DFT results

Task: estimate the vdW-DF-cx result for LiTi$_3$Se$_6$ (P$\bar{3}$m1) (remark: doubtful: it includes the strain energy of another functional's geometry).
Answer: ΔE$_f$ -1.21 eV atom⁻¹

Task: estimate the PET-OMat-S (machine-learned potential) result for Cu$_3$In$_5$Sn$_3$Sb (Amm2) (ε_[010] = -0.8%, uniaxial).
Answer: atomic volume 24.7 Å^3/atom

Q: What does LDA give for Ga3B3N5As (P3m1)?
A: The density of electronic states g(E) within roughly 0.4 eV on either side of the Fermi level is 0.107 states/eV per atom.

Task: estimate the r2SCAN result for RbV$_4$O$_8$ (Cm).
Answer: maximum spin magnetic moment on a single atom 1.680 Bohr magnetons

Measurements on VN (cubic, Fm-3m) find a density of 6.11 g/cm³.
Q: What does PBEsol give for VN (vanadium(III) nitride) (P$\bar{6}$2m)?
A: The density is 5.958 g/cm^3, the average nearest-neighbor distance ⟨d$_{NN}$⟩ is 1.915 Å, the lattice parameter a is 4.861 Å, the cell parameter along the c axis is 2.654 Å and the average distance from the V site to its first coordination shell is 1.983 Å.

Task: estimate the LDA result for BaSrW$_2$O$_8$ (I$\bar{4}$) (+0.75% (001) biaxial strain).
Answer: total energy per atom referenced to zero strain 0.745 meV atom⁻¹ and average in-plane stress (σ$_{xx}$ + σ$_{yy}$)/2 (tensile > 0) 1.045 GPa

Q: What does WC give for HfTaMoC$_3$ (C2)?
A: The calculated electronic band gap is 0.00 eV.

Experiment gives HfO2 (phase not stated) a smallest direct gap of 5.9 eV.
Task: estimate the PBE+SOC result for anatase HfO2 (I41/amd).
Answer: calculated smallest valence-to-conduction band gap at the same k-point 4.559 eV

Q: What does PBE give for Dy$_5$Fe$_2$B$_7$ (Cmmm)?
A: The ΔE$_f$ is -0.10 eV atom⁻¹.

Q: What does MACE-MPA-0+D3(BJ) (machine-learned potential) give for CdHgZnTe$_3$ (Cm)?
A: The ΔE$_f$ is -0.27 eV atom⁻¹.

Q: What does SCAN give for HfMn$_6$Sn$_4$Ge$_2$ (P6/mmm)?
A: The magnetic moment is 1.09 μB per atom.

Q: What does PBE+D3(BJ) give for Cd$_6$S$_5$Se (P$\bar{4}$m2) (remark: without LO-TO splitting)?
A: The highest Γ-point phonon frequency is 290 1/cm.

Task: estimate the rigid-ion Morse (force field) result for SnSi$_3$O$_8$ (Pmm2) (ε_[001] = -2%, uniaxial).
Answer: total energy per atom referenced to zero strain 5.074 meV atom⁻¹ and uniaxial stress (+ tensile, − compressive) -9.056 GPa

Q: What does PET-OMat-S (machine-learned potential) give for TiPdSi$_2$ (Pmc2$_1$) (+3% (001) biaxial strain)?
A: The total energy per atom referenced to zero strain is 14.13 meV atom⁻¹ and the average in-plane stress (σ$_{xx}$ + σ$_{yy}$)/2 (tensile > 0) is 4.774 GPa.

Q: What does HSEsol give for tetragonal lead titanium oxide (ε_[110] = +1.6%, uniaxial)?
A: The calculated electronic band gap is 2.81 eV.

Task: estimate the PBE result for SnGeSi$_2$O$_8$ (P3m1).
Answer: orientationally averaged effective hole mass (harmonic average) 2.164 m0

Task: estimate the PBE result for Al3Fe (Pm-3m) (-1.2% biaxial strain in the (110) plane) (remark: doubtful).
Answer: atomic volume 13.5 Å^3/atom

Q: What does SevenNet-0+D3(BJ) (machine-learned potential) give for MgZnHf$_2$O$_6$ (R3)?
A: The atomic volume is 11.5 Å^3/atom.

Experimentally, ZnGeAs2 (I-42d) has a transverse speed of sound of 2.73 km/s and a Debye temperature of 263 K (from elastic constants).
Q: What does PBEsol give for chalcopyrite zinc germanium diarsenide?
A: The stiffness matrix element C33 is 104.5 GPa, the stiffness matrix element C44 is 52.10 GPa, the Poisson's ratio from the Hill-averaged bulk and shear moduli is 0.256, the longitudinal sound speed in the polycrystalline material is 4.780 km/s, the speed of sound (shear waves, polycrystal) is 2.739 km/s and the Θ$_D$ (elastic) is 321.2 K.

Task: estimate the LDA result for MgSnO$_2$ (P4/nmm).
Answer: average electron effective mass 0.39 m0

Q: What does r2SCAN give for Ti$_3$Ta$_3$Al$_2$C$_4$ (P$\bar{3}$m1)?
A: The density is 8.427 g/cm^3, the average nearest-neighbor distance ⟨d$_{NN}$⟩ is 2.260 Å, the lattice parameter a is 3.095 Å, the cell parameter along the c axis is 18.73 Å and the average distance from the Ta site to its first coordination shell is 2.190 Å.

Q: What does r2SCAN give for a sheet of CNH6F (remark: doubtful)?
A: The IP is 7.98 eV.

Task: estimate the LDA result for Mg$_{14}$SnSb (Amm2).
Answer: calculated electronic band gap 0.00 eV

Task: estimate the r2SCAN result for Sc3C2F (P-3m1) (remark: without LO-TO splitting).
Answer: highest Γ-point phonon frequency 654 1/cm